compound	symmetry	functional	formation enthalpy [eV/atom]
C4H5ON2I	P-1	r²SCAN+rVV10	-0.07
potassium tetraselenotungstate	Pnma	r²SCAN+rVV10	-0.95